{"compound": "InGaZnO₄ (amorphous, surface OH: 6.9 nm⁻²)", "system": "band of the bend of OH bonded to In and Zn (mixed with the Ga-O stretch of O bonded to Ga and Si; the lower in wavenumber of 2 such; one mode per cell) at the reacting site after the step O-H* + O-SiH2(NEt2)* → (O)2SiH2* + HNEt2 (earlier: SiH2(NEt2)2 binds at O-H and loses NEt2 as HNEt2), cell covering 1.2 square nanometres", "method": "GGA-PBEsol", "remark": "not checked against measurements; one small patch, and a learned potential made the glass; the product may have lower forms; less sure, as it couples to atoms that were held; rough, from few k-points", "infrared intensity (per cell, summed over both in-plane directions) [km/mol]": 110}
{"compound": "SiO₂ (amorphous, surface OH: 4.1 nm⁻²)", "system": "band of the rock of CH3 bonded to C (mixed with the C-C stretch of CH2 bonded to C and Si; wag of CH2 bonded to C and Si; one mode per cell) at the reacting site after the step O-H* + Si(nPr)Cl3 → O-Si(nPr)Cl2* + HCl, cell covering 1.5 square nanometres", "method": "GGA-PBEsol", "remark": "not checked against measurements; one small patch, and a learned potential made the glass; the product may have lower forms; rough, from few k-points", "infrared intensity (per cell, summed over both in-plane directions) [km/mol]": 33}